r²SCAN on HSE06 geometries gives Mg on Ga's site next to S on O's site in β-Ga2O3 [C2/m] (charge 0, spin 1/2, on the O site with 3 Ga at a mean 1.91 Å and the Ga site with 6 O at a mean 2.00 Å, about C1 symmetry, nucleus: Ga with 4 O at 1.82 to 1.88 Å, 2.89 Å from the atom with the most spin) (remark: this charge is never the stable one) an e²qQ/h for ⁶⁹Ga of 17.1 MHz and a net spin within the atom's Voronoi cell of -0.004 electrons.
HSE06 predicts that a Ge dopant on a Ga site neighboring a Mn dopant on a Ga site (Ge(Ga)–Mn(Ga)) in wurtzite GaN (charge 0, spin 5/2, about C1 symmetry, nucleus: Ga with 4 N at 1.91 to 1.96 Å, 3.17 Å from the atom with the most spin) has an e²qQ/h for ⁶⁹Ga of -11.6 MHz, a quadrupolar asymmetry parameter η_Q of 0.31, a net spin within the atom's Voronoi cell of 0.010 electrons, a s-orbital spin population in the atom's PAW sphere of 0.002 electrons, a site-projected net spin of p character (PAW sphere) of 0.003 electrons and a N_d↑ − N_d↓ in the atom's PAW sphere of 0.003 electrons.